Computed values

clean wurtzite ZnO(10-10) surface, recoil ejection of Zn from the surface, kick 50° from the outward normal at a random open azimuth to the Zn atom, which has 3 Zn-O bonds to the surface and lies 0.34 Å below the highest atom, 1.34 nm² cell at 0 K, one trajectory after a recoil of 10.81 eV
functional: r2SCAN molecular dynamics
remark: may be off, as the trajectory didn't conserve energy well
normal component of the Zn kinetic energy after 14.52 fs: 4.40 eV
normal component of the Zn kinetic energy after 29.77 fs: 3.38 eV
normal component of the Zn kinetic energy after 45.56 fs: 2.48 eV
normal component of the Zn kinetic energy after 65.9 fs: 1.61 eV
normal component of the Zn kinetic energy after 94.42 fs: 0.88 eV
normal component of the Zn kinetic energy after 127.39 fs: 0.58 eV